With r2SCAN+rVV10, we obtain for orthorhombic calcium metatantalate an E_form of -3.33 eV atom⁻¹.